Computed values

GaNi2Cd in P4/mmm, tetragonal; r²SCAN; in-plane ρ0 × λ (⊥ c) 7.800 10⁻¹⁶ Ω m²; (ρλ)_c 9.305 10⁻¹⁶ Ω m²
InNbTi in I4mm, tetragonal; r²SCAN; in-plane ρ0 × λ (⊥ c) 9.314 10⁻¹⁶ Ω m²; (ρλ)_c 19.77 10⁻¹⁶ Ω m²